Calculated properties

At the r²SCAN level, extra O atom at an interstitial site near the amorphous HfO2/amorphous InGa3Zn2O8 interface (a-HfO2, 0.1 Å from interface 2, neighbours 1 Hf + 2 O at q = +2, 2 Hf + 1 In at q = -2) (remark: one site in one model; one charge is only metastable; the glass itself may hold the carrier; the same calculation in HSE06 missed its lab check) shows a transition level above valence band of amorphous InGa3Zn2O8 (+1/0) of -0.23 eV.